Calculated properties

| compound | case | theory | remark | result |
|---|---|---|---|---|
| clean Si(100) surface with the p(2×2) buckled-dimer reconstruction | one impact of a neutral 50 eV Xe atom, at normal incidence, aiming point 0.1 Å from the highest Si atom, line of incidence 0.10 Å from surface Si and 1.82 Å from Si at a depth of 1.4 Å, substrate at 0 K | r2SCAN meta-GGA | not checked against measurements; the slab is thin for this impact; not converged with the k-mesh; one trajectory, not a mean | net reaction energy of the Xe impact, relaxed slab with Xe and all ejecta at rest, against the untouched slab and free projectile 15.74 eV |
| pristine monoclinic HfO2(-111) | one impact of a neutral 25 eV He atom, normal incidence, impact line 0.80 Å from an O atom 1.2 Å below the top and 1.59 Å from a Hf atom 1.2 Å below the top, slab at 0 K | r2SCAN meta-GGA | not checked against measurements; one trajectory, not a mean | net reaction energy of the He impact, relaxed slab with He and all ejecta at rest, against the untouched slab and free projectile 1.12 eV |